Relaxed structures from a DFT study of Sb on P's site at the In core of the 30° Shockley partial in InP (F-43m)

They can include metastable forms and reference structures, such as a clean host or a free molecule. Learned potentials proposed many of the starting structures, and made any amorphous part.

The defect in the dipole's cell (In288P287Sb, charge +1, net moment 1 μB), relaxed in r2SCAN:
576
Lattice="22.3452 -20.4671 0.9988 21.172 20.4671 -0.9253 0 0 16.707" pbc="T T T"
P 13.017 9.766 -0.39
In 27.542 7.229 -0.256
P 27.512 9.781 -0.256
In 15.441 10.621 -0.27
In 29.908 10.644 -0.341
P 17.895 6.386 -0.226
P 25.14 6.377 -0.195
In 20.313 7.227 -0.192
P 20.286 9.782 -0.206
In 22.698 10.629 -0.202
P 15.474 13.184 -0.246
P 22.702 13.184 -0.161
In 17.9 14.033 -0.167
In 25.107 14.037 -0.197
In 25.209 3.823 -0.136
P 17.998 16.592 -0.058
P 25.136 16.592 -0.112
In 15.859 0.439 0.033
In 22.935 0.415 0.024
In 20.415 17.468 -0.047
P 13.522 -0.482 0.14
In 27.963 -2.983 0.25
In 13.548 -3.036 0.293
P 30.529 -7.232 0.394
P 32.973 -3.743 0.408
In 11.177 -6.568 0.485
In 32.947 -6.335 0.489
P 11.228 -4.053 0.495
P 8.739 -7.283 0.621
In 6.352 -3.007 0.741
In 35.421 -2.952 0.851
P 6.397 -0.444 0.876
In 4.065 0.47 0.996
P 42.976 -0.44 1.106
In 40.588 0.431 1.173
P 4.411 3.004 1.247
P 35.665 -0.407 1.267
In 6.863 3.832 1.306
P 6.924 6.389 1.422
In 35.962 3.918 1.517
P 9.978 -0.64 1.632
P 35.975 6.458 1.558
In 9.363 7.201 1.619
P 11.895 2.917 1.719
P 33.546 3.157 1.717
In 31.142 7.294 1.702
P 31.131 9.836 1.732
In 11.799 10.661 1.668
In 14.306 3.817 1.847
P 14.25 6.372 1.77
P 28.755 6.409 1.834
P 16.659 9.782 1.829
In 26.309 10.632 1.839
In 28.798 3.858 1.893
P 21.523 6.377 1.904
In 16.672 7.223 1.854
In 23.932 7.226 1.893
P 23.904 9.781 1.883
In 19.079 10.627 1.884
P 19.099 13.186 1.924
P 26.307 13.186 1.876
In 21.513 14.041 1.938
P 31.302 -0.446 2.047
P 19.181 2.974 1.953
P 26.415 2.976 1.961
In 21.591 3.823 1.967
P 21.582 16.599 2.037
In 23.99 17.469 2.005
P 24.167 -0.44 2.112
In 12.247 0.407 2.144
In 19.342 0.426 2.132
In 26.56 0.424 2.077
P 16.945 -0.431 2.183
In 33.546 0.677 2.15
P 19.542 -17.478 2.298
In 21.951 -16.614 2.251
P 22.012 -14.057 2.336
In 24.428 -13.208 2.342
In 21.994 -6.392 2.34
P 21.917 -3.838 2.265
In 17.098 -2.983 2.297
In 24.324 -2.991 2.276
In 17.212 -13.181 2.397
P 17.204 -10.632 2.427
P 24.449 -10.648 2.373
In 19.614 -9.79 2.376
In 26.87 -9.806 2.418
P 19.583 -7.236 2.358
P 26.859 -7.244 2.386
In 14.752 -6.404 2.448
P 14.706 -3.849 2.408
P 29.232 -3.832 2.359
In 31.66 -2.977 2.432
In 29.28 -6.396 2.462
In 9.966 -3.104 2.478
P 31.73 -10.689 2.563
In 12.375 -9.815 2.566
P 12.357 -7.267 2.61
P 34.168 -7.228 2.602
In 7.535 -6.436 2.718
In 36.604 -6.412 2.828
P 7.564 -3.886 2.777
In 7.83 0.429 2.804
P 36.668 -3.846 2.921
In 39.118 -3.015 3.02
P 2.982 -0.439 3.105
P 39.373 -0.461 3.238
In 0.596 0.438 3.167
In 37.006 0.412 3.331
P 8.139 2.929 3.378
P 37.118 2.979 3.569
In 10.596 3.722 3.747
P 10.588 6.306 3.729
In 34.776 7.279 3.665
In 32.341 4.005 3.808
P 32.344 6.524 3.797
In 13.005 7.206 3.836
P 13.011 9.781 3.775
In 29.925 10.661 3.833
In 27.543 7.256 3.921
P 27.521 9.806 3.921
In 15.435 10.632 3.905
P 15.46 13.198 3.931
P 15.53 2.962 3.97
P 30.008 2.993 3.97
In 17.953 3.814 4.028
In 25.202 3.832 4.039
P 17.89 6.371 3.954
P 25.146 6.386 3.981
In 20.308 7.219 3.989
P 20.291 9.777 3.972
In 22.703 10.631 3.977
P 22.721 13.19 4.014
In 17.887 14.037 4.011
In 25.129 14.051 3.98
In 30.086 0.429 4.124
P 22.806 2.973 4.065
P 17.952 16.597 4.114
P 25.203 16.612 4.062
In 20.375 17.462 4.127
P 27.721 -0.452 4.199
P 20.574 -0.438 4.207
In 15.661 0.419 4.237
In 22.963 0.423 4.189
P 23.138 -17.472 4.339
In 25.559 -16.611 4.343
In 20.706 -2.989 4.345
In 18.346 -16.615 4.396
P 25.632 -14.054 4.436
In 20.806 -13.203 4.43
P 23.207 -7.242 4.436
In 18.376 -6.395 4.449
P 18.309 -3.843 4.38
P 25.556 -3.845 4.378
In 27.973 -2.998 4.419
P 13.222 -0.439 4.37
P 18.395 -14.057 4.474
In 28.057 -13.211 4.502
P 20.815 -10.645 4.463
P 28.092 -10.648 4.518
In 16.002 -9.796 4.526
In 23.231 -9.799 4.458
P 15.974 -7.247 4.519
In 25.625 -6.402 4.463
P 32.995 -3.755 4.547
In 13.476 -2.988 4.476
P 13.601 -10.65 4.623
In 30.52 -9.804 4.632
P 30.531 -7.228 4.57
In 11.114 -6.358 4.672
In 32.956 -6.344 4.666
P 11.059 -3.768 4.689
P 8.734 -7.255 4.798
In 6.444 -2.999 4.908
In 35.452 -2.999 5.014
P 6.745 -0.44 4.998
In 4.301 0.428 5.138
P 42.883 -0.444 5.292
In 33.546 0.669 5.307
P 35.789 -0.464 5.419
In 40.499 0.432 5.371
P 4.451 2.982 5.413
In 6.889 3.816 5.464
P 6.936 6.378 5.585
In 35.969 3.91 5.671
P 35.976 6.452 5.74
In 9.368 7.201 5.787
In 11.8 10.662 5.843
P 11.843 2.882 5.925
P 33.561 3.132 5.853
P 14.236 6.348 5.942
In 31.134 7.304 5.906
P 31.128 9.843 5.914
In 14.277 3.785 6.032
In 28.784 3.863 6.037
P 28.748 6.412 6.002
In 16.66 7.212 6.027
P 16.654 9.774 5.997
In 26.308 10.626 6.021
P 19.189 2.973 6.13
P 26.403 2.975 6.131
In 21.598 3.822 6.148
P 21.526 6.375 6.082
In 23.934 7.224 6.072
P 23.903 9.778 6.063
In 19.076 10.622 6.056
P 19.102 13.181 6.09
P 26.301 13.178 6.062
In 21.516 14.041 6.107
P 31.417 -0.401 6.184
P 21.591 16.6 6.187
In 23.998 17.478 6.155
P 16.968 -0.44 6.283
P 24.135 -0.446 6.299
In 19.36 0.424 6.271
In 26.518 0.423 6.27
In 21.933 -16.612 6.431
P 21.909 -3.842 6.445
In 24.315 -2.996 6.443
P 19.52 -17.479 6.478
P 22.003 -14.056 6.514
In 24.419 -13.199 6.521
P 24.447 -10.642 6.549
P 19.578 -7.238 6.543
In 21.99 -6.396 6.521
P 14.707 -3.858 6.536
P 29.246 -3.818 6.529
In 17.098 -2.991 6.456
In 17.211 -13.184 6.575
P 17.202 -10.633 6.611
In 19.612 -9.792 6.557
In 26.87 -9.8 6.598
P 26.863 -7.238 6.562
In 14.758 -6.411 6.606
In 29.286 -6.386 6.637
In 31.675 -2.943 6.552
In 12.105 0.399 6.565
P 31.732 -10.69 6.737
In 12.374 -9.819 6.703
P 12.359 -7.274 6.699
P 34.166 -7.228 6.785
In 7.529 -6.451 6.908
In 9.93 -3.103 6.919
In 36.598 -6.403 7.016
P 7.533 -3.905 7.001
P 36.646 -3.837 7.129
In 39.092 -2.998 7.204
P 3.009 -0.427 7.189
In 7.685 0.445 7.232
In 0.615 0.438 7.276
P 39.28 -0.438 7.444
In 36.89 0.465 7.582
P 8.093 2.962 7.581
P 9.935 -0.631 7.745
P 37.094 3.014 7.757
In 34.761 7.291 7.842
In 10.563 3.738 7.942
P 10.578 6.315 7.907
P 13.019 9.764 7.936
In 32.35 3.908 7.974
P 32.355 6.457 7.962
In 13.004 7.195 8.007
In 29.908 10.643 8.017
P 15.557 2.971 8.144
P 29.979 3.03 8.124
P 17.896 6.386 8.128
In 27.542 7.227 8.107
P 20.286 9.782 8.15
P 27.512 9.78 8.102
In 15.439 10.628 8.076
P 15.472 13.193 8.102
In 30.13 0.495 8.215
P 22.808 2.966 8.248
In 17.968 3.834 8.2
In 25.21 3.822 8.225
P 25.14 6.375 8.162
In 20.314 7.227 8.165
In 22.698 10.628 8.155
P 22.702 13.184 8.193
In 17.898 14.038 8.178
In 25.107 14.037 8.158
P 25.136 16.591 8.241
P 27.761 -0.436 8.337
P 17.997 16.597 8.255
In 20.413 17.471 8.288
P 20.532 -0.434 8.395
In 15.861 0.439 8.39
In 22.934 0.413 8.38
P 23.144 -17.475 8.502
In 25.567 -16.615 8.5
P 25.541 -3.846 8.542
In 20.696 -2.986 8.525
P 13.524 -0.482 8.495
In 18.333 -16.614 8.579
P 25.634 -14.058 8.6
In 20.802 -13.205 8.61
P 20.816 -10.648 8.64
In 23.23 -9.801 8.636
P 23.21 -7.245 8.612
In 18.362 -6.39 8.629
In 25.626 -6.403 8.638
P 18.291 -3.835 8.56
In 13.549 -3.037 8.649
In 27.946 -2.986 8.567
P 18.392 -14.057 8.653
In 28.063 -13.225 8.669
P 28.093 -10.659 8.692
In 15.986 -9.792 8.705
P 15.954 -7.237 8.701
P 30.529 -7.236 8.744
P 32.978 -3.745 8.676
P 13.574 -10.624 8.799
In 30.52 -9.813 8.808
In 11.178 -6.568 8.84
In 32.945 -6.333 8.843
P 11.229 -4.053 8.851
P 8.739 -7.284 8.977
In 6.352 -3.008 9.095
In 35.42 -2.927 9.214
P 6.397 -0.445 9.228
In 4.064 0.467 9.348
P 42.953 -0.436 9.445
In 40.558 0.429 9.508
P 35.616 -0.39 9.626
P 4.41 3.001 9.6
In 6.862 3.828 9.66
P 6.922 6.383 9.775
In 35.924 3.902 9.869
P 35.97 6.447 9.91
P 9.978 -0.64 9.988
In 9.361 7.194 9.971
In 11.809 10.63 10.003
P 11.894 2.917 10.072
P 33.525 3.12 10.051
P 14.247 6.375 10.118
In 31.146 7.286 10.062
P 31.133 9.83 10.086
In 14.305 3.819 10.199
P 28.761 6.392 10.186
In 16.669 7.226 10.205
P 16.655 9.785 10.177
P 23.904 9.779 10.24
In 19.075 10.632 10.236
In 26.31 10.63 10.197
P 26.306 13.184 10.232
P 31.232 -0.389 10.316
P 19.184 2.974 10.309
P 26.424 2.969 10.314
In 21.595 3.821 10.326
In 28.816 3.835 10.256
P 21.525 6.376 10.26
In 23.934 7.224 10.252
P 19.095 13.192 10.273
In 21.51 14.045 10.289
In 26.567 0.416 10.429
P 21.574 16.603 10.381
In 23.984 17.469 10.355
P 16.948 -0.43 10.54
P 24.172 -0.444 10.466
In 12.247 0.407 10.498
In 19.348 0.425 10.491
P 19.53 -17.481 10.646
In 21.94 -16.618 10.601
P 21.921 -3.839 10.617
In 24.331 -2.995 10.625
In 31.532 -2.894 10.574
P 22.005 -14.062 10.688
In 24.422 -13.213 10.695
P 24.442 -10.655 10.725
In 19.611 -9.792 10.73
P 26.851 -7.254 10.738
P 19.582 -7.238 10.712
In 21.993 -6.394 10.694
P 29.167 -3.849 10.679
In 17.101 -2.982 10.653
In 33.507 0.65 10.687
In 17.203 -13.187 10.751
P 17.202 -10.636 10.78
In 26.862 -9.814 10.77
In 14.753 -6.404 10.802
In 29.275 -6.41 10.809
P 14.708 -3.849 10.763
In 9.965 -3.104 10.833
P 31.73 -10.699 10.916
In 12.375 -9.817 10.922
P 34.185 -7.27 10.932
P 12.357 -7.269 10.964
In 7.535 -6.437 11.073
P 7.563 -3.887 11.133
In 36.607 -6.405 11.183
In 7.828 0.427 11.159
P 36.722 -3.841 11.253
In 39.156 -3.011 11.348
P 2.973 -0.438 11.453
In 0.583 0.435 11.509
P 39.38 -0.458 11.585
In 37.003 0.406 11.681
P 8.137 2.926 11.732
P 37.107 2.981 11.914
In 34.776 7.275 12.019
In 10.595 3.719 12.1
P 10.586 6.303 12.084
P 13.009 9.773 12.129
In 32.38 3.986 12.169
P 32.349 6.512 12.153
In 13.004 7.201 12.19
In 29.927 10.655 12.188
P 15.527 2.966 12.324
P 30.035 2.976 12.327
P 17.888 6.373 12.306
P 25.152 6.379 12.336
In 20.306 7.222 12.342
In 27.554 7.242 12.276
P 20.287 9.78 12.324
P 27.525 9.795 12.275
In 15.432 10.628 12.257
In 22.7 10.634 12.33
P 15.464 13.194 12.281
In 25.125 14.053 12.333
P 22.817 2.97 12.421
In 17.952 3.816 12.381
In 25.216 3.823 12.397
P 22.716 13.194 12.367
In 17.889 14.042 12.365
P 25.195 16.614 12.415
In 22.98 0.419 12.55
In 30.113 0.399 12.486
P 17.959 16.602 12.466
In 20.379 17.463 12.481
P 20.586 -0.438 12.564
P 27.73 -0.45 12.557
In 15.661 0.422 12.59
P 23.129 -17.476 12.687
In 18.329 -16.616 12.745
In 25.551 -16.618 12.694
P 18.316 -3.841 12.734
P 25.557 -3.848 12.732
In 20.716 -2.989 12.701
P 13.222 -0.438 12.723
P 18.394 -14.057 12.826
P 25.623 -14.063 12.788
In 20.803 -13.204 12.783
P 20.814 -10.646 12.816
In 23.228 -9.8 12.811
P 23.207 -7.243 12.79
In 18.378 -6.394 12.803
In 25.625 -6.405 12.817
Sb 33.015 -3.702 12.849
In 13.476 -2.988 12.829
In 27.972 -2.992 12.772
In 28.048 -13.226 12.855
P 28.075 -10.668 12.871
In 16.003 -9.796 12.88
P 30.505 -7.27 12.922
P 15.976 -7.247 12.873
P 13.603 -10.652 12.976
In 30.501 -9.836 12.985
In 32.955 -6.489 13.018
In 11.114 -6.359 13.026
P 11.059 -3.769 13.043
P 8.735 -7.26 13.152
In 6.438 -3 13.262
In 35.662 -2.917 13.401
P 6.738 -0.441 13.351
In 4.294 0.427 13.489
In 33.594 0.629 13.501
P 42.89 -0.444 13.645
In 40.506 0.432 13.72
P 35.884 -0.414 13.834
P 4.446 2.98 13.765
In 6.886 3.811 13.818
P 6.933 6.373 13.939
In 35.958 3.902 14.025
P 35.981 6.447 14.093
In 9.365 7.194 14.143
P 33.575 3.09 14.22
In 11.805 10.633 14.213
P 11.842 2.883 14.28
P 14.232 6.352 14.301
In 31.142 7.296 14.259
P 31.131 9.837 14.269
In 14.274 3.788 14.387
In 28.811 3.842 14.391
P 21.526 6.376 14.433
P 28.758 6.398 14.36
In 16.658 7.212 14.381
In 23.935 7.223 14.421
P 16.651 9.774 14.352
P 23.902 9.778 14.413
In 19.072 10.624 14.41
In 26.308 10.625 14.37
P 19.099 13.184 14.446
P 26.299 13.177 14.413
P 19.189 2.974 14.481
P 26.421 2.971 14.492
In 21.599 3.822 14.498
In 21.514 14.043 14.462
P 21.584 16.602 14.549
In 23.992 17.478 14.513
P 16.969 -0.439 14.635
P 31.455 -0.344 14.585
In 19.362 0.425 14.622
In 26.55 0.418 14.641
P 24.159 -0.444 14.664
P 19.517 -17.477 14.825
In 21.929 -16.613 14.782
P 21.921 -3.839 14.803
In 17.1 -2.99 14.808
In 24.331 -2.995 14.805
P 22.003 -14.056 14.866
In 17.213 -13.183 14.927
In 24.417 -13.2 14.874
P 24.445 -10.643 14.903
In 19.614 -9.79 14.911
P 19.582 -7.236 14.897
P 26.864 -7.239 14.916
In 21.993 -6.394 14.875
P 14.709 -3.858 14.888
P 29.214 -3.82 14.904
In 12.104 0.399 14.918
P 17.205 -10.632 14.965
In 26.867 -9.801 14.952
In 14.758 -6.411 14.959
In 29.29 -6.387 14.992
In 31.597 -2.862 15.048
P 31.73 -10.699 15.092
In 12.376 -9.821 15.056
P 12.36 -7.275 15.052
P 34.177 -7.265 15.16
In 7.528 -6.451 15.26
In 9.928 -3.103 15.271
In 36.605 -6.421 15.369
P 7.53 -3.905 15.353
P 36.711 -3.858 15.521
P 3.01 -0.427 15.545
In 39.138 -2.998 15.584
In 0.617 0.438 15.632
In 7.682 0.444 15.585
P 39.339 -0.441 15.821
In 36.969 0.49 15.943
P 8.092 2.962 15.935
P 9.933 -0.63 16.096
P 37.115 3.034 16.114
In 34.767 7.292 16.189
In 10.562 3.738 16.298
In 32.371 3.905 16.302
P 10.577 6.315 16.264
P 32.362 6.456 16.323
In 13.002 7.197 16.372
P 15.556 2.971 16.496
P 29.998 3.034 16.507
In 30.179 0.499 16.612
P 22.808 2.967 16.598
In 17.967 3.835 16.551
P 20.533 -0.433 16.747
P 27.802 -0.431 16.724
P 23.143 -17.473 16.854
In 18.352 -16.604 16.935
In 25.566 -16.614 16.853
P 18.292 -3.834 16.912
P 25.554 -3.839 16.915
In 20.697 -2.985 16.876
P 25.634 -14.057 16.954
P 18.401 -14.048 17.006
In 20.809 -13.199 16.964
In 28.063 -13.224 17.022
P 28.093 -10.657 17.045
P 20.821 -10.643 16.994
In 23.234 -9.796 16.991
P 23.215 -7.239 16.967
In 18.364 -6.389 16.982
In 25.632 -6.397 16.992
In 15.988 -9.79 17.057
P 15.956 -7.236 17.054
P 13.577 -10.623 17.153
In 30.52 -9.81 17.159
